Compound	Case	Functional	Remark	Intrinsic coercive field from the maximum slope of the switching path, forward [MV/cm]	Ec,int from the path's maximum slope, backward direction [MV/cm]
Ce-substituted Pca2₁ ZrO2, 12.5% of cation sites	(111) film, +2% biaxial strain, Zr28Ce4O64 SQS cell, homogeneous polarization switching via the tetragonal phase	DFT (LDA)	the same calculation in r2SCAN+rVV10 missed its lab check; probably an upper bound; real films switch at far lower fields	4.3	4.9
polar Pca2₁ HfO2 with cation-site fractions of 3.12% Si and 3.12% Ce	zero pressure, single Hf30SiCeO64 SQS realization, uniform (no nucleation or domain walls) switching via Pbcm with through-plane O displacement past the cations	DFT-r2SCAN	the same calculation in r2SCAN+rVV10 missed its lab check; real films switch at far lower fields	18.4	20.3
Ti-substituted Pca2₁ Hf0.75Zr0.25O2, 6.25% of cation sites	fully relaxed at zero stress, one Hf23Zr7Ti2O64 special quasirandom structure, uniform switching path that exchanges the polar and spacer layers	DFT-PBEsol	the same calculation in r2SCAN+rVV10 missed its lab check; another path to the same state is lower; real films switch at far lower fields	13.2	13.6
Y,Gd-codoped polar orthorhombic (Pca2_1) ZrO2 with Y on 3.12% and Gd on 3.12% of the cation sites and compensating vacancies on 1.56% of the O sites	fully relaxed, one Zr30YGdO63 SQS, uniform switching through the tetragonal P4_2/nmc structure	DFT (LDA)	the same calculation in r2SCAN+rVV10 missed its lab check; real films switch at far lower fields	8.5	7.8